Simulation summary

Within r2SCAN-D4//ωB97X-D3(BJ), cleavage of the TaF2–NH2 bond in gas-phase TaF2(NH2) (remark: not checked against measurements; a ground state's spin is unsure) is found to have a bond cleavage energy at 0 K of 4.29 eV.
Within PBE0-D3(BJ)//ωB97X-D3(BJ), Cl atom loss from gaseous MoCl5(NCO) to form MoCl4(NCO) (remark: not checked against measurements) is found to have a bond cleavage energy at 0 K of 1.41 eV.